{"compound": "ordered Ba0.5Ca0.5N2", "space_group": "C2", "system": "neutral interstitial calcium (Ca(i)), 24-atom cell", "method": "DFT (r2SCAN)", "N(E) within ~0.4 eV of EF [states/eV per atom]": 0.505}
{"compound": "Bi2In3AgAu4", "space_group": "P3m1", "system": "magnesium-for-bismuth substitution (Mg(Bi)) (11-fold site), 1 in 6", "method": "DFT (PBEsol)", "N(E) within ~0.4 eV of EF [states/eV per atom]": 0.371}